We ran r2SCAN ΔSCF on r2SCAN+rVV10 geometries on a surface Si atom (bonded to 3 Ti, and to O of the adsorbate; 0.1 Å above the adsorbate-free surface's top heavy atom) beside reacted MoOCl4 (split into Cl2Mo (on Si and Ti), O (on Si and Ti) and 2 × Cl (on Ti)) on pristine (001) facet of C54-type TiSi₂ (surface coverage 0.64 nm⁻²) (remark: its lab check passed, but had no case like this; the thin slab distorts; the surface is metastable, as it has a lower form; other products may be lower) and found that its Si 2p3/2 core-level binding energy (CLBE, Fermi-level reference, aligned to one measured peak) is 99.87 eV, its Si 2p3/2 binding energy shift relative to the substrate peak is 0.90 eV, its initial-state contribution to the Si 2p3/2 core-level shift relative to the substrate peak is 0.85 eV and its final-state (screening) contribution to the Si 2p3/2 binding energy shift from the substrate line is 0.05 eV. We ran r2SCAN+rVV10 on a top Hf atom (originally bonded to 6 F) carrying 1 dmae (the surface has 1 F fewer; dmae = 2-dimethylaminoethoxide) on HfF₄(100) surface (lateral cell area of 1.52 nm²) and found that its QTAIM charge of the Hf atom is 2.82 e, its total net charge on the ligands (Bader) is -0.42 e, its Δz of the Hf atom (positive outward) is 0.07 Å, its bond length from the Hf atom to its nearest bonded surface atom is 2.06 Å and its number of bonds anchoring the hafnium atom to the surface that remain is 5. When AlCl₃ adsorbed on an aluminum-terminated Al₃Ta(110) slab precovered with 8.6 chlorine atoms per nm² (simulation cell of 1.4 nm² in the surface plane) is calculated with rev-vdW-DF2 (remark: the surface itself rearranges; the layer rearranges into a higher form than its reference, and a lower one may exist; an adsorbed state may be short-lived; the layer has a lower arrangement that the search missed; may include a further rebuilding of the surface), the adsorption-induced work function change is 0.34 eV and the top harmonic vibrational frequency of the adsorbed species is 530 cm⁻¹. We ran r²SCAN on Te-site-doped CdTe (F-43m) with 9.0×10²⁰ Sb atoms per cm³ (6.25% of that sublattice) (periodically arranged neutral impurities, cell dimensions from r2SCAN+rVV10 for the undoped crystal, no spin-orbit interaction) (remark: not checked against measurements) and found that its Ev(doped) − Ev(undoped) for the lowest sublevel of the split edge is -0.430 eV, its spectral weight of the lowest sublevel of the split valence band edge is 15 %, its shift caused by doping in the second lowest of the levels split from the top of the valence band is 0.220 eV and its spectral weight of the second-lowest sublevel of the split valence band edge is 84 %.